Calculated properties

| formula | symmetry | case | theory | remark | result |
|---|---|---|---|---|---|
| GaAs | - | (110)-oriented film, around 8 angstroms thick, outermost arsenic swapped out for phosphorus | DFT-LDA | - | ionization energy 5.4 eV |
| Cu2GeSe3 | Cc | - | GGA-PBEsol | - | shortest distance between two atoms 2.371 Å |
| Si2CGe | P1 | - | rev-vdW-DF2 | - | density of states within about 0.4 eV of the Fermi level 0.172 states/eV per atom |
| (10-10)-oriented MgS surface | P63mc | 3.5 Å thick film | r²SCAN | - | ionization energy 6.4 eV |
| InAs | - | (110)-oriented film, around 9 angstroms thick, outermost arsenic swapped out for nitrogen | PBE0@PBE | - | calculated smallest direct gap 0.658 eV |
| W2Se3Te | P21/m | - | HSE | - | calculated band gap 1.1 eV |
| Na2HCl | R-3m | (11-20) surface, 7.4 Å film | HSE06@PBE | - | calculated band gap 4.3 eV |
| (001)-oriented epsilon-FeSi surface | P213 | 8.8 Å thick film | r²SCAN | doubtful: it includes the strain energy of another functional's geometry | surface energy 2.7 J/m2 |
| PdPtGe | P1 | point defect Vac(Pt)^0 (site 1 of 3), supercell size: 27 atoms, reference: pure elements | r²SCAN | doubtful: it includes the strain energy of another functional's geometry | defect formation energy 0.5 eV |
| (001)-oriented Ta3Ge5Si surface | C2 | 13.4 Å thick film | GGA-PBEsol | - | mean distance to the nearest neighbour 2.615 Å; distance between the film's outermost nuclei 11.65 Å; shortest distance between two atoms 2.522 Å |
| W2Ni3Si | P63/mmc | Nb substituting for W, 25% Nb | GGA-PBE | - | lattice constant a 4.775 Å; lattice constant c 7.594 Å; mean distance from the doped site to its 16 nearest neighbours 2.813 Å; change in volume per atom 1.671 % |
| Pb4SnSeTe4 | Imm2 | - | HSE | - | calculated smallest direct gap 0.804 eV |
| Sc4PdPt3Sb4 | P-43m | - | GGA-PBEsol | - | hole mass (harmonic mean over directions) 0.254 m_e; shear modulus (Hill average) 56.86 GPa; Young's modulus (Hill average) 147.5 GPa; highest zone-centre vibration of the computed cell 254.3 cm⁻¹; energy of mixing from ScPdSb and ScPtSb in the F-43m structure 1.267 meV/atom; Poisson's ratio (Hill average) 0.297 |
| BeNi | P4/mmm | neutral H interstitial, under -0.8% of biaxial strain in the (001) plane, 32-atom cell, Be-rich | MACE-MPA-0 (machine-learned potential) | - | defect formation energy 0.5 eV |
| (111)-oriented delta′-LiAl3 surface | Pm-3m | 20.9 Å thick film | PET-MAD-S 1.6 (machine-learned potential) | - | surface energy 0.8 J/m2 |
| Ba2AlTaO6 | P4/mmm | point defect Vac(O)^0 (next to 1 Al and 1 Ta), 40 atoms per supercell | r²SCAN | doubtful: the moment doesn't fit the electron count, so bands are partly filled on this k-mesh | net spin moment of the cell 1.109 μB; largest spin moment on one atom 0.067 μB |